r²SCAN run on In2NAs (R3m), under uniaxial strain of -1% in the [0001] direction finished: volume = 21.4 Å³/atom